Task: estimate the DFT-r2SCAN result for an H atom (neighbours Zn at 1.81 Å (which has 4 O); nearest O at 2.17 and 2.25 Å) with the most spin in its sphere at interstitial H (charge 0; as H on metal; nearest metals Zn at 1.8 Å, Zn at 2.3 Å, Zn at 2.4 Å, Ga at 2.7 Å and Ga at 2.8 Å) in amorphous Ga-Zn-O with Ga:Zn = 1:2 (remark: a learned potential made the glass; the structure isn't a minimum in HSE06; this form is never the stable one in HSE06).
Answer: s-projected atomic spin population (PAW sphere) 0.259 electrons

Q: What does HSE06 on r2SCAN geometries give for an O atom (bonded to 1 In and 2 Ga; 4.00 Å from the defect) at an O vacancy holding two H (charge 0; as two H on metals; the missing O was bonded to 2 In and 1 Zn; nearest metals In at 2.0 Å, In at 2.4 Å, Zn at 3.2 Å, Ga at 3.3 Å and Ga at 3.6 Å) in amorphous form of InGaZnO4 (remark: such values missed their lab check; a learned potential made the glass)?
A: The C_Q(¹⁷O) is 5.45 MHz.

Task: estimate the r2SCAN+rVV10//rev-vdW-DF2 result for CH3N(CH2)CH2 adsorbed on the Pt(111) surface (remark: the same calculation in rev-vdW-DF2 missed its lab check).
Answer: reaction energy to form it from the gases CH4, NH3 and H2 1.88 eV

Q: What does r2SCAN+rVV10 give for the etch step (*O)3Si(OH) + H2O(g) → (*O)2Si(OH)2 + *OH (H2O breaking the Si-O back bond) on amorphous SiO2 with 1.4 free OH per nm² (at the Si that starts bonded to O at 1.62, O at 1.64, O at 1.64 and O at 1.66 Å, whose 1.66 Å bond breaks, 1.45 nm² cell) (remark: not checked against measurements; one patch of a glass that a learned potential made; one site of one small amorphous model; the surface is metastable, as it has a lower form)?
A: The E_ads = E(surface + reactant) − E(surface) − E(reactant) is -1.16 eV.

Q: What does HSE06-D3(BJ)//r2SCAN+rVV10 give for the reaction AlCl3(py)* + 3 H* (on O) → Al vacancy holding 3 H + AlCl3(py)(g) (py = pyridine) at a top Al atom (originally bonded to 3 O) on bare amorphous Al2O3 (1.11 nm² cell) (remark: not checked against measurements; one patch of a glass that a learned potential made)?
A: The desorption energy (E_des) of the etch product is 2.57 eV.

Q: What does rev-vdW-DF2 give for COH adsorbed on the Mo(111) surface (remark: this method missed its lab check)?
A: The reaction energy to form it from the gases CH4, H2O and H2 is 1.08 eV.

Task: estimate the PBEsol + a Boltzmann size-effect model result for Pd2B in Pnnm (averaged over orientations, single crystal with fully diffuse surfaces) (remark: not checked against measurements; its bulk resistivity comes from a calculation that missed its lab check).
Answer: line resistivity at 295 K (5 nm CD, aspect ratio 1) 44.0 micro-ohm cm, line resistivity at 295 K (10 nm CD, aspect ratio 1) 28.4 micro-ohm cm, line resistivity at 295 K (20 nm CD, aspect ratio 1) 20.5 micro-ohm cm and line resistivity at 295 K (50 nm CD, aspect ratio 1) 16.0 micro-ohm cm

Q: What does HISS give for O interstitial near the amorphous HfO2/amorphous In3GaZn2O8 interface (1.8 Å into the amorphous In3GaZn2O8 from interface 1, bonded to 1 Hf + 1 O at charge +2, bonded to 1 Hf + 2 Zn at charge -2) (remark: one site in one model; its depth differs with its charge; the same calculation in HSE06 missed its lab check)?
A: The U_eff (q = +1) is 0.00 eV, the U_eff (q = 0) is 1.70 eV and the U_eff (q = -1) is -0.82 eV.

Task: estimate the PBEsol on HSE06 geometries result for Mg_Si in 4H-silicon carbide in P63mc, #186 (4H polytype, charge -1, spin 1/2, on the quasi-cubic site of Si, about Cs symmetry, nucleus: Si with 4 C at 1.86 to 1.89 Å, 1.86 Å from the atom with the most spin) (remark: a mean over unlike nuclei or directions; the isotropic part lacks core polarization).
Answer: isotropic ²⁹Si hyperfine parameter A_iso 15.7 MHz and A_dip(²⁹Si) (A∥ = A_iso + 2A_dip) 0.10 MHz

Q: What does HSE06 on r2SCAN+rVV10 geometries give for antipolar orthorhombic (Pbca) HfO2 with Se on 6.25% of the anion sites (stress-free, Hf32O60Se4 cell) (remark: not checked against measurements)?
A: The calculated electronic band gap (counting any defect levels) is 3.5 eV.

Task: estimate the rev-vdW-DF2 result for adsorbed Al(C2H5)Cl on Al/Rh-terminated RhAl(110).
Answer: q_Bader(ads) 0.40 e, adsorbate-induced work function change, one adsorbate per 1.01 nm² -0.05 eV and highest adsorbate normal-mode frequency (harmonic approximation) 2966 cm⁻¹

Task: estimate the DFT-r2SCAN result for Sn on Si's site in CoSi2 in Fm-3m (remark: not checked against measurements).
Answer: formation energy above that of the most favorable Sn site, at the Co-rich extreme where the formation energy of a native defect falls to zero 0.00 eV, formation energy above that of the most favorable Sn site, at the Si-rich extreme where the formation energy of a native defect falls to zero 0.00 eV and formation energy relative to the most stable Sn site, at the midpoint of the chemical potential range 0.00 eV

Task: estimate the rev-vdW-DF2 result for CO adsorbed on the Rh(211) surface (remark: this method missed its lab check on binding energies).
Answer: Gibbs adsorption energy within the harmonic approximation at 200 °C and 10 Pa -1.02 eV, Gibbs adsorption energy within the harmonic approximation at 300 °C and 10 Pa -0.79 eV and Gibbs adsorption energy within the harmonic approximation at 400 °C and 10 Pa -0.56 eV

Task: estimate the DFT-HSE06 result for O_i in a-In-Zn-O (In:Zn = 1:2) (at a site where it rests at charge 0 as a peroxide ion, with O bonded to Zn at 1.95 Å, Zn at 2.30 Å, In at 2.31 Å, and O bonded to Zn at 1.93 Å, Zn at 2.11 Å, Zn at 2.41 Å) (remark: a learned potential made the glass; not checked against measurements, and a related check on crystals missed; a single hole may be bound too weakly; one site in one model).
Answer: correlation energy U -0.55 eV

Q: What does binary-encounter-Bethe (BEB) theory on Hartree-Fock orbitals with an ωB97M-V threshold give for gaseous NHiPr (name: isopropylaminyl radical) (remark: not checked against measurements; its ionization threshold is unsure)?
A: The electron-impact ionization rate constant (Maxwellian EEDF, T_e = 2 eV) is 1.2e-16 m³/s, the electron-impact ionization rate constant (Maxwellian EEDF, T_e = 3 eV) is 1.2e-15 m³/s, the electron-impact ionization rate constant (Maxwellian EEDF, T_e = 5 eV) is 9.8e-15 m³/s and the electron-impact ionization rate constant (Maxwellian EEDF, T_e = 10 eV) is 5.9e-14 m³/s.

Task: estimate the DFT-HSE06 result for the V_Ga–Al_Ga pair in monoclinic gallium oxide (charge -1, spin 1, on the Ga site with 4 O at a mean 1.84 Å and the Ga site with 4 O at a mean 1.84 Å, about C2h symmetry, nucleus: Ga with 4 O at 1.82 to 1.88 Å, 3.23 Å from the atom with the most spin, mean of 4 alike).
Answer: ⁶⁹Ga quadrupole coupling constant 15.3 MHz, EFG asymmetry (V_xx − V_yy)/V_zz 0.60 and local spin population from Voronoi analysis -0.001 electrons